| Compound | Space group | System | Functional | Smallest direct quasiparticle gap from G0W0 on top of r2SCAN [eV] | Offset of the smallest direct gap above the band gap in G0W0 starting from r2SCAN [eV] |
|---|---|---|---|---|---|
| trigonal MoBTe3 | P-3m1, No. 164 | start: r²SCAN | G0W0@r²SCAN | 1.30 | 0.08 |
| KSr4P2I3 | R-3m | start: r²SCAN | G0W0@r²SCAN | 3.12 | 0.07 |
| ZnH4As2O8 | I-42d | - | G0W0@r²SCAN | 7.27 | 0.04 |
| triclinic cesium rubidium lead sulfide CsRbPbS3 | P-1, No. 2 | start: r²SCAN | G0W0@r²SCAN | 3.17 | 0.00 |